Q: What does revTPSS give for the magnesium lead zinc telluride Mg2PbZn2Te5 (I-4m2)?
A: The calculated band gap is 1.16 eV.

Q: What does HSE give for AgAu2Pb intermetallic (Cmc21) (-2.25% (100) biaxial strain, out-of-plane dimension fixed)?
A: The calculated band gap is 0.00 eV.

Q: What does HSE give for ErTaO4 (erbium orthotantalate) (P2/c)?
A: The calculated band gap is 5.69 eV.

Task: estimate the PBE0 result for LaCrCl2F4 (I4/mmm) (spins alternating (101) planes).
Answer: calculated band gap 5.23 eV

Q: What does HSE give for WOCl2 (tungsten(IV) oxydichloride) (C2/m)?
A: The calculated band gap is 0.00 eV.

Q: What does HISS give for Nb2Cr3Mo intermetallic (R-3m)?
A: The calculated band gap is 0.00 eV.

Q: What does HSE12s give for a two-dimensional crystal of ordered GeSe0.5Te0.5 (+3% uniaxial strain along the shortest lattice vector, other dimensions fixed)?
A: The calculated band gap is 1.00 eV.

Q: What does BEEF-vdW give for Zr3Mn2Pd (P4/mmm)?
A: The calculated band gap is 0.00 eV.

Task: estimate the r²SCAN result for the cobalt nickel tungsten phosphide CoNiW2P4 (P-3m1) (shear strain of +3% between the [0001] and [1-100] directions).
Answer: calculated band gap 0.00 eV

Q: What does GGA-PBEsol give for AgBGeSe4 (I-4)?
A: The calculated band gap is 1.27 eV.

Task: estimate the GW (G0W0@PBE) result for the calcium magnesium telluride Ca4MgTe5 (R-3m).
Answer: calculated band gap 2.68 eV

Q: What does rVV10 give for C10H10F6IN2P (C2/m)?
A: The calculated band gap is 3.41 eV.